DFT results

the Si adatom on Si/Ti-terminated FeB-type TiSi(101), ideal cut, lowest-energy termination by RPBE (remark: the same calculation in r2SCAN missed its lab check on pure metals' adatoms) => migration barrier (along [010]) 0.75 eV, activation energy of diffusion, formation plus migration (along [010], stoichiometric crystal at 300 °C) 1.04 eV, migration barrier counted from the lowest metastable state on its path (along [010]) 0.64 eV, migration barrier (across [010]) 1.45 eV, activation energy of diffusion, formation plus migration (across [010], stoichiometric crystal at 300 °C) 1.74 eV
SiOCH(CH₃)₂ on the silicon-terminated (021) surface of C49-phase TiSi₂ (lattice parameters a < c < b) by optB88-vdW//rev-vdW-DF2 (remark: the same calculation in rev-vdW-DF2 missed its lab check) => formation energy (against CH4(g), H2O(g), SiH4(g) and H2(g)) 0.52 eV